Computed values

aluminium sulfide (Cc, #9), -4.5% biaxial strain parallel to (001)
functional: DFT-PBEsol
volume: 19.7 Å³ per atom

Sr₃HfSn₂O₉ (Cmmm, #65), under 2 GPa pressure
functional: WC
calculated band gap: 2.83 eV

Pb₂LaNbO₆ (Pmm2, #25), under uniaxial strain of -3% in the [001] direction
functional: DFT-PBEsol
mean electron effective mass: 0.40 electron masses

Na₆O₂BrI (P4/mmm, #123), +0.5% biaxial strain parallel to (100)
functional: DFT-PBE
mean electron effective mass: 0.29 electron masses

In₄GaP₂As₃ (Imm2, #44), +1% biaxial strain parallel to (100)
functional: DFT-PBEsol
volume: 26.8 Å³ per atom

Zn₂TeSe (P3m1, #156)
functional: DFT (r2SCAN)
density: 5.458 g/cm³
mean distance to the nearest neighbour: 2.519 Å
lattice constant a: 4.169 Å
lattice constant c: 13.63 Å
mean distance from the Te site to its 4 nearest neighbours: 2.608 Å

Si₄GeCSn₂ (Cm, #8)
functional: DFT (LDA)
density of states within about 0.2 eV of the Fermi level: 0.092 states/eV per atom

CuCr4AlS8 (F-43m)
functional: DFT-PBE
formation energy: -0.76 eV per atom

HfTi₂SiO₈ (C2/m, #12), -2% biaxial strain parallel to (001)
functional: DFT-PBE
hole mass (harmonic mean over directions): 3.871 m_e
energy relative to the unstrained cell: 9.775 meV/atom
mean in-plane stress, positive in tension: -7.302 GPa

CeRu2Si2 (I4/mmm), -2% biaxial strain in the (100) plane
functional: MACE-MPA-0 (machine-learned potential)
energy relative to the unstrained cell: 7.782 meV/atom
mean in-plane stress, positive in tension: -3.697 GPa

ZrVIrSi₂ (I4̄m2, #119)
functional: DFT-PBE
calculated band gap: 0.00 eV

WMoN₂ (P3̄m1, #164), +1% biaxial (0001) strain at constant perpendicular cell length
functional: DFT-PBEsol
density of states within about 0.2 eV of the Fermi level: 0.438 states/eV per atom
mean Fermi velocity: 7.324 10⁵ m/s
energy relative to the unstrained cell: 5.114 meV/atom
mean in-plane stress, positive in tension: 8.252 GPa

NaLiNb₂O₆ (R3, #146)
functional: DFT-PBE
lattice constant a: 5.393 Å
lattice constant c: 14.00 Å
density: 4.402 g/cm³
mean distance to the nearest neighbour: 1.960 Å
shortest distance from Li to its first shell of neighbours: 2.182 Å
longest distance from Li to its first shell of neighbours: 2.278 Å

Ga₃AlSb₄ (Cm, #8)
functional: DFT-PBEsol
volume: 28.7 Å³ per atom

Ti2HfVSi8 (C222)
functional: DFT-PBEsol
density of states within about 0.4 eV of the Fermi level: 0.299 states/eV per atom

In2Ga6Te3Se5 (P3m1)
functional: SevenNet-l3i5+D3(BJ) (machine-learned potential)
volume: 28.1 Å³ per atom

MgMnF₄ (P4/mmm, #123)
functional: CHGNet 0.3.0 (machine-learned potential)
remark: doubtful: the cell is unstable against strain in DFT
bulk modulus: 89 GPa

InAuO (P4/mmm)
functional: DFT-PBE
remark: doubtful: it relaxed to a cell whose proportions differ from the given one's by over 8%
formation energy: 0.03 eV per atom

tricopper silicide (P6̄m2, #187)
functional: MACE-MPA-0 (machine-learned potential)
volume: 12.3 Å³ per atom

CaSnO₂ (P4mm, #99)
functional: optB88-vdW
volume: 18.3 Å³ per atom

TiCo (Pm3̄m, #221), -1.5% biaxial strain parallel to (001)
functional: MEAM (force field)
remark: without LO-TO splitting
highest zone-center phonon frequency: 311 cm⁻¹

CaMg2Sb2 (P-3m1)
functional: HSE06@PBE
calculated band gap: 1.44 eV

InGa₂Al₂N₅ (Cm, #8)
functional: PET-MAD-S 1.6+D3(BJ) (machine-learned potential)
bulk modulus: 190 GPa

K3Re2OBr10 (I4/mmm), -2% uniaxial strain along [001]
functional: DFT-PBEsol
mean transverse strain: 0.878 %